Computed values

## ZrMo2O8 in C2/c, -1% uniaxial strain along [100]
DFT (PBEsol) results
remark: without LO-TO splitting
highest zone-center phonon frequency: 1006 cm-1